formula & symmetry & method & remark & result \\
\hline
SrAg$_5$ & P6/mmm & DFT (r2SCAN) & - & frequency of the highest phonon mode 202 1/cm; phonon band center 99 1/cm; Debye temperature θ$_D$ from the average phonon frequency 189 K; widest gap in the phonon density of states 0 1/cm; ZPVE 18.3 meV per atom; gravimetric heat capacity at constant volume (298 K) 0.234 J/(g K) \\
Pa$_6$NpN$_{12}$ & R$\bar{3}$ & DFT (r2SCAN) & - & frequency of the highest phonon mode 712 1/cm; phonon band center 326 1/cm; Debye temperature θ$_D$ from the average phonon frequency 626 K; widest gap in the phonon density of states 45 1/cm; ZPVE 60.7 meV per atom; gravimetric heat capacity at constant volume (298 K) 0.210 J/(g K) \\
AlH$_2$P$_3$O$_{10}$·2H$_2$O & P2/c & r2SCAN+rVV10 & - & frequency of the highest phonon mode 3741 1/cm; maximum ω$_{LO}$(Γ) 3741 1/cm \\
CaCu$_2$F$_9$ & P321 & DFT (r2SCAN) & may be too low, without LO-TO splitting & frequency of the highest phonon mode 606 1/cm \\
La$_2$CuPdO$_6$ & P2$_1$/c & DFT (r2SCAN) & has imaginary modes; may be too low, without LO-TO splitting & frequency of the highest phonon mode 557 1/cm \\
rutile tantalum dioxide & P4$_2$/mnm & DFT (r2SCAN) & has imaginary modes; may be too low, without LO-TO splitting & frequency of the highest phonon mode 699 1/cm \\
KGaCr$_2$O$_8$ & C2/m & DFT (r2SCAN) & - & frequency of the highest phonon mode 1048 1/cm; maximum ω$_{LO}$(Γ) 1048 1/cm; phonon band center 403 1/cm; Debye temperature θ$_D$ from the average phonon frequency 773 K; widest gap in the phonon density of states 331 1/cm; ZPVE 74.9 meV per atom \\
β-sodium ferrite & - & r2SCAN+U & - & frequency of the highest phonon mode 735 1/cm; maximum ω$_{LO}$(Γ) 735 1/cm; phonon band center 327 1/cm; Debye temperature θ$_D$ from the average phonon frequency 628 K; widest gap in the phonon density of states 82 1/cm; ZPVE 60.9 meV per atom \\
half-Heusler TaPtGa & - & DFT (r2SCAN) & - & frequency of the highest phonon mode 224 1/cm; maximum ω$_{LO}$(Γ) 222 1/cm; phonon band center 159 1/cm; Debye temperature θ$_D$ from the average phonon frequency 305 K; widest gap in the phonon density of states 17 1/cm; ZPVE 29.6 meV per atom \\
BeGeP2 & I-42d & DFT (r2SCAN) & - & frequency of the highest phonon mode 616 1/cm; maximum ω$_{LO}$(Γ) 616 1/cm; phonon band center 339 1/cm; Debye temperature θ$_D$ from the average phonon frequency 650 K; widest gap in the phonon density of states 121 1/cm; ZPVE 63.0 meV per atom \\
La$_5$B$_4$N$_9$ & Pbcm & DFT (r2SCAN) & - & frequency of the highest phonon mode 1292 1/cm; maximum ω$_{LO}$(Γ) 1292 1/cm; phonon band center 476 1/cm; Debye temperature θ$_D$ from the average phonon frequency 914 K; widest gap in the phonon density of states 89 1/cm; ZPVE 88.6 meV per atom \\
CrN$_2$Se$_2$ & C2/m & r2SCAN+rVV10 & may be too low, without LO-TO splitting & frequency of the highest phonon mode 2402 1/cm \\
C12H14CuN4O5 & C2 & r2SCAN+rVV10 & - & frequency of the highest phonon mode 3591 1/cm; maximum ω$_{LO}$(Γ) 3589 1/cm; phonon band center 1097 1/cm; Debye temperature θ$_D$ from the average phonon frequency 2105 K; widest gap in the phonon density of states 1458 1/cm; ZPVE 204.1 meV per atom \\
K2PtSe2 & Immm & r2SCAN+rVV10 & - & frequency of the highest phonon mode 233 1/cm; maximum ω$_{LO}$(Γ) 233 1/cm; phonon band center 130 1/cm; Debye temperature θ$_D$ from the average phonon frequency 249 K; widest gap in the phonon density of states 0 1/cm; ZPVE 24.1 meV per atom \\
Sb2O2Se & I4/mmm & DFT (r2SCAN) & has imaginary modes; may be too low, without LO-TO splitting & frequency of the highest phonon mode 520 1/cm \\
CaAg$_2$Ge$_2$ & I4/mmm & DFT (r2SCAN) & - & frequency of the highest phonon mode 264 1/cm; phonon band center 127 1/cm; Debye temperature θ$_D$ from the average phonon frequency 243 K; widest gap in the phonon density of states 74 1/cm; ZPVE 23.6 meV per atom; gravimetric heat capacity at constant volume (298 K) 0.300 J/(g K) \\
layered perovskite rubidium tetrafluoromanganate(II) & - & r2SCAN+U & - & frequency of the highest phonon mode 473 1/cm; maximum ω$_{LO}$(Γ) 444 1/cm; phonon band center 179 1/cm; Debye temperature θ$_D$ from the average phonon frequency 343 K; widest gap in the phonon density of states 0 1/cm; ZPVE 33.2 meV per atom \\
AgAsS2 & R-3 & DFT (r2SCAN) & - & frequency of the highest phonon mode 391 1/cm; maximum ω$_{LO}$(Γ) 388 1/cm; phonon band center 171 1/cm; Debye temperature θ$_D$ from the average phonon frequency 329 K; widest gap in the phonon density of states 30 1/cm; ZPVE 31.9 meV per atom \\
cobalt metaborate (CoB$_2$O$_4$) & C2/c & r2SCAN+U & - & frequency of the highest phonon mode 1225 1/cm; maximum ω$_{LO}$(Γ) 1221 1/cm; phonon band center 603 1/cm; Debye temperature θ$_D$ from the average phonon frequency 1157 K; widest gap in the phonon density of states 0 1/cm; ZPVE 112.1 meV per atom \\
Ag$_2$PdO$_2$ & Immm & DFT (r2SCAN) & may be too low, without LO-TO splitting & frequency of the highest phonon mode 524 1/cm \\
gamma-BiBO & - & DFT (r2SCAN) & - & frequency of the highest phonon mode 1275 1/cm; maximum ω$_{LO}$(Γ) 1275 1/cm; phonon band center 607 1/cm; Debye temperature θ$_D$ from the average phonon frequency 1164 K; widest gap in the phonon density of states 0 1/cm; ZPVE 112.8 meV per atom \\
MgSO$_3$·6H$_2$O & R3 & r2SCAN+rVV10 & - & frequency of the highest phonon mode 3523 1/cm; maximum ω$_{LO}$(Γ) 3523 1/cm; phonon band center 1077 1/cm; Debye temperature θ$_D$ from the average phonon frequency 2065 K; widest gap in the phonon density of states 1360 1/cm; ZPVE 200.2 meV per atom \\
LiBa$_4$Sb$_3$O$_{12}$ & Im$\bar{3}$m & DFT (r2SCAN) & - & frequency of the highest phonon mode 754 1/cm; maximum ω$_{LO}$(Γ) 735 1/cm; phonon band center 300 1/cm; Debye temperature θ$_D$ from the average phonon frequency 576 K; widest gap in the phonon density of states 57 1/cm; ZPVE 55.9 meV per atom \\
zincblende indium(III) nitride & - & DFT (r2SCAN) & may be too low, without LO-TO splitting & frequency of the highest phonon mode 600 1/cm \\